- triclinic ZrSe<sub>2</sub>Br<sub>2</sub> (P-1, #2), 2D sheet, 2 layers: r²SCAN E<sub>vac</sub> − E<sub>CBM</sub> 4.4 eV
- orthorhombic TeSe (010) surface (P2<sub>1</sub>2<sub>1</sub>2<sub>1</sub>, #19), 6.6 Å film: HSEsol (remark: doubtful: this k-mesh is coarse for a metal) E<sub>vac</sub> − E<sub>CBM</sub> 4.1 eV
- tetragonal MoAgLiO<sub>4</sub> (100) surface (I-4, #82), 7.6 Å film: r²SCAN E<sub>vac</sub> − E<sub>CBM</sub> 3.9 eV
- monoclinic Pb<sub>4</sub>SSe<sub>3</sub> (100) surface (P2<sub>1</sub>/m, #11), 8.6 Å film: PBEsol E<sub>vac</sub> − E<sub>CBM</sub> 3.6 eV
- SrAl2TiO6 (C2/c), (010) surface, 11.0 Å film: PBEsol E<sub>vac</sub> − E<sub>CBM</sub> 4.0 eV
- MgSnF6 (R-3), (11-20) surface, 5.3 Å film: HSE12 E<sub>vac</sub> − E<sub>CBM</sub> 3.8 eV
- tetragonal Ca<sub>2</sub>AsH (001) surface (P4/nmm, #129), 8.1 Å film: LDA E<sub>vac</sub> − E<sub>CBM</sub> 1.8 eV
- InAuZrTe3 (P21/m), (010) surface, 8.1 Å film: TASK E<sub>vac</sub> − E<sub>CBM</sub> 4.1 eV
- PbMn2Br6, Cl substituting for Br (next to 3 Mn) in a sheet, 1 in 18: LDA E<sub>vac</sub> − E<sub>CBM</sub> 4.6 eV
- AuI (C2/m), sheet, 1 layer: r²SCAN+D3(BJ) E<sub>vac</sub> − E<sub>CBM</sub> 2.9 eV
- orthorhombic Pb<sub>2</sub>MgSSe<sub>2</sub> (100) surface (Imm2, #44), 8.1 Å film: vdW-DF3-opt2 E<sub>vac</sub> − E<sub>CBM</sub> 3.5 eV
- CdZn4Se4Te (Imm2), (010) surface, 4.1 Å film: LDA E<sub>vac</sub> − E<sub>CBM</sub> 3.6 eV
- ZrHf<sub>2</sub>S<sub>4</sub>Se<sub>2</sub>, neutral Se vacancy defect (next to 1 Hf and 2 Zr) in a sheet, 27-atom cell: HSE06 E<sub>vac</sub> − E<sub>CBM</sub> 4.7 eV
- cristobalite-type GeO<sub>2</sub> (100) surface (P4<sub>1</sub>2<sub>1</sub>2, #92), 12.5 Å film: PBEsol+D3(BJ) E<sub>vac</sub> − E<sub>CBM</sub> 4.7 eV
- orthorhombic Cd<sub>2</sub>MgS<sub>2</sub>Se (100) surface (Imm2, #44), 10.4 Å film: LDA E<sub>vac</sub> − E<sub>CBM</sub> 4.5 eV
- tetragonal Al<sub>2</sub>SrTe<sub>4</sub> (101) surface (P4/nbm, #125), 7.7 Å film: r²SCAN E<sub>vac</sub> − E<sub>CBM</sub> 3.4 eV
- orthorhombic MoYO<sub>3</sub> (100) surface (Pnma, #62), 11.8 Å film: HSE06 (remark: not the ground state) E<sub>vac</sub> − E<sub>CBM</sub> 2.5 eV
- FeF<sub>2</sub>, (001) thin film, about 10 Å thick, with Cl for the outermost F: LDA E<sub>vac</sub> − E<sub>CBM</sub> 5.6 eV
- cubic LiPF<sub>6</sub> (110) surface (Fm-3m, #225), 12.9 Å film: r²SCAN+D4 E<sub>vac</sub> − E<sub>CBM</sub> 1.5 eV
- cubic ScNaCs<sub>2</sub>H<sub>6</sub> (110) surface (Fm-3m, #225), 6.3 Å film: N12-SX E<sub>vac</sub> − E<sub>CBM</sub> 1.1 eV
- Ga<sub>2</sub>Cs<sub>2</sub>As<sub>2</sub>O, (110) thin film, about 8 Å thick (on the ordered crystal's own axes), with K for the outermost Cs: LDA E<sub>vac</sub> − E<sub>CBM</sub> 2.6 eV
- tetragonal Cs<sub>3</sub>H<sub>2</sub>F (100) surface (I4/mmm, #139), 8.7 Å film: HLE17 E<sub>vac</sub> − E<sub>CBM</sub> 1.0 eV
- orthorhombic Hg<sub>4</sub>CdSe<sub>3</sub>Te<sub>2</sub> (100) surface (Imm2, #44), 8.9 Å film: BLYP E<sub>vac</sub> − E<sub>CBM</sub> 4.4 eV
- BiTlRbCs, (010) thin film, about 9 Å thick (on the ordered crystal's own axes), with Na for the outermost Rb: HISS+SOC E<sub>vac</sub> − E<sub>CBM</sub> 2.0 eV
- Ga<sub>8</sub>Te<sub>3</sub>Se<sub>5</sub>, substitutional As impurity at the Se site (site 1 of 5) in a sheet, 6.67% As: HISS (remark: doubtful) E<sub>vac</sub> − E<sub>CBM</sub> 5.1 eV
- AuPS2 (Pm), sheet, 1 layer: HSE06+D3 (remark: doubtful) E<sub>vac</sub> − E<sub>CBM</sub> 3.6 eV
- trigonal Ga<sub>3</sub>As<sub>2</sub>Sb (10-10) surface (P31m, #157), 12.3 Å film: TASK E<sub>vac</sub> − E<sub>CBM</sub> 3.4 eV
- rhombohedral BiSbSe<sub>2</sub>Te (R3m, #160), 2D sheet, 2 layers: LDA E<sub>vac</sub> − E<sub>CBM</sub> 5.1 eV
- cubic AcSCl (110) surface (F-43m, #216), 12.3 Å film: r²SCAN E<sub>vac</sub> − E<sub>CBM</sub> 1.5 eV
- IrF3 (R-3c), (10-10) surface, 7.1 Å film: HSE06 E<sub>vac</sub> − E<sub>CBM</sub> 5.6 eV
- monoclinic Hf<sub>3</sub>BSe<sub>3</sub> (010) surface (P2<sub>1</sub>/m, #11), 7.1 Å film: HSE06 (remark: doubtful) E<sub>vac</sub> − E<sub>CBM</sub> 4.1 eV
- WMoSe2Te2, sheet: HSE06 E<sub>vac</sub> − E<sub>CBM</sub> 3.7 eV